Q: What does PET-OMat-S (machine-learned potential) give for Ni8PdPtCo2 (space group No. 6)?
A: The ΔEf is 0.00 eV per atom.

Task: estimate the RPBE result for Pb2SSe (space group R-3m) (remark: doubtful: it includes the strain energy of another functional's geometry).
Answer: ΔEf -0.51 eV per atom

Q: What does rSCAN give for Ti4PdPt3SnSi3 (space group R3m)?
A: The ΔEf is -0.90 eV per atom.

Q: What does revPBE give for Sn2GeSi21 (space group No. 8) (remark: doubtful: it includes the strain energy of another functional's geometry)?
A: The ΔEf is 0.08 eV per atom.

Task: estimate the SevenNet-0 (machine-learned potential) result for ScHfB4 (space group No. 71).
Answer: ΔEf -0.95 eV per atom

Task: estimate the rVV10 result for a two-dimensional crystal of Al3BN4 (remark: doubtful: it includes the strain energy of another functional's geometry).
Answer: ΔEf -0.84 eV per atom

Task: estimate the DFT (LDA) result for NaBiS2 (space group I41/amd).
Answer: ΔEf -0.83 eV per atom

Q: What does DFT (LDA) give for MgCd3O4 (space group P-43m) (remark: doubtful: it includes the strain energy of another functional's geometry)?
A: The ΔEf is -1.49 eV per atom.

Task: estimate the optB88-vdW result for Re2YSiC (space group No. 63) (remark: doubtful: it includes the strain energy of another functional's geometry).
Answer: ΔEf -0.48 eV per atom

Q: What does DFT-PBE give for SnRh3La3Sb2 (space group No. 38)?
A: The ΔEf is -0.92 eV per atom.

Q: What does r2SCAN+D3(BJ) give for ordered WS1.25Te0.75 (space group No. 8) (remark: doubtful: it includes the strain energy of another functional's geometry)?
A: The ΔEf is -0.62 eV per atom.

Q: What does r2SCAN+D3(BJ)-ATM give for Ga4Te3S (space group Cm)?
A: The ΔEf is -0.49 eV per atom.

Task: estimate the DFT (LDA) result for Cs2LiGaH4F2 (space group C2/m).
Answer: ΔEf -1.24 eV per atom

Task: estimate the DFT-PBE result for 2H-BaMnO3 (space group P63/mmc) (remark: not the ground state).
Answer: ΔEf -2.27 eV per atom

Q: What does DFT-PBEsol give for FeCoB (space group Fmmm)?
A: The ΔEf is -0.34 eV per atom.

Task: estimate the DFT (r2SCAN) result for Y3Ti5CdSi6 (space group P31m) (remark: doubtful: it includes the strain energy of another functional's geometry).
Answer: ΔEf -0.47 eV per atom